DFT results

9R-BaRuO$_3$ by r²SCAN => % change in a per 1% change in cell volume 0.36, % change in c per 1% change in cell volume 0.27
KNaPrNbO$_5$ (#129) by r²SCAN => % change in a per 1% change in cell volume 0.25, % change in c per 1% change in cell volume 0.49
LaCuO3 (Ama2) by r²SCAN => % change in a per 1% change in cell volume 0.18, Δb/b (%) per 1% ΔV/V 0.32, % change in c per 1% change in cell volume 0.50
InVO2(SeO3)2 (Pm) by r²SCAN => % change in a per 1% change in cell volume 0.57, Δb/b (%) per 1% ΔV/V 0.05, % change in c per 1% change in cell volume 0.39
MgCdZn2Te4 (I-42m) by r2SCAN+rVV10 => % change in a per 1% change in cell volume 0.36, % change in c per 1% change in cell volume 0.28
fergusonite YNbO$_4$ by r²SCAN => % change in a per 1% change in cell volume 0.37, Δb/b (%) per 1% ΔV/V 0.44, % change in c per 1% change in cell volume 0.29
Bi$_2$Ge$_3$O$_9$ (#176) by r²SCAN => % change in a per 1% change in cell volume 0.30, % change in c per 1% change in cell volume 0.40
CdAs$_2$ (#98) by r2SCAN+rVV10 => % change in a per 1% change in cell volume 0.42, % change in c per 1% change in cell volume 0.16
SrGd$_2$O$_4$ (#62) by r²SCAN => % change in a per 1% change in cell volume 0.57, Δb/b (%) per 1% ΔV/V 0.13, % change in c per 1% change in cell volume 0.31
BaSr$_5$Te$_6$ (#12) by r2SCAN+rVV10 => % change in a per 1% change in cell volume 0.33, Δb/b (%) per 1% ΔV/V 0.34, % change in c per 1% change in cell volume 0.33
Ti$_5$Al$_2$C$_3$ MAX phase by r²SCAN => % change in a per 1% change in cell volume 0.31, % change in c per 1% change in cell volume 0.38
Pr2Mn2O3Se2 (I4/mmm) by r²SCAN => % change in a per 1% change in cell volume 0.18, % change in c per 1% change in cell volume 0.63